LiMg4Pd4GeSb3 (R3m), wavelength: 633, thickness: 10; DFT (PBEsol); CIELAB a*: -7; CIELAB yellow-blue coordinate b*: -24; C*: 25; fraction of incident solar radiation absorbed by a flat surface: 40 %; T_vis (daylight, 10 nm thick film): 60 %; width of the hyperbolic energy window: 0.00 eV
Be12SiB6 (Pmm2), wavelength: 633, thickness: 10; DFT (PBEsol); CIELAB a*: 24; CIELAB yellow-blue coordinate b*: -23; C*: 33; fraction of incident solar radiation absorbed by a flat surface: 48 %; T_vis (daylight, 10 nm thick film): 82 %; width of the hyperbolic energy window: 0.00 eV